First-principles data

WMoS2Te2 (space group P2/m), sheet, 3 layers / DFT-LDA (remark: doubtful) / ionization potential: 4.02 eV
Fr2AsOF5 (100) (space group I4mm, no. 107), film 12.7 angstroms in thickness / HSE06 hybrid DFT / ionization potential: 6.86 eV
PdSnSe4 (space group P2/m), sheet, 2 layers / r2SCAN+D3(BJ) / ionization potential: 5.77 eV
Pb3Sn2Se5 (11-20) (space group R-3m, no. 166), film 4.3 angstroms in thickness / r2SCAN meta-GGA / ionization potential: 4.80 eV
Tl2PdClBr3 (010) (space group Amm2, no. 38), film 20.2 angstroms in thickness / HSE06 hybrid DFT / ionization potential: 5.78 eV
Hf4PtS10 (space group C2/m, no. 12), atomically thin sheet, layer count 2 / r2SCAN+rVV10 / ionization potential: 6.57 eV
CaSn2Br6 (space group C2/m, no. 12), atomically thin sheet, layer count 3 / r2SCAN-L / ionization potential: 6.53 eV
PbCdZn2Se4 (100) (space group I-4, no. 82), film 12.2 angstroms in thickness / HSE06 hybrid DFT (remark: doubtful: the cells may differ in a second way, such as a distortion that only some of them made, so their differences needn't come from the stated change) / ionization potential: 5.72 eV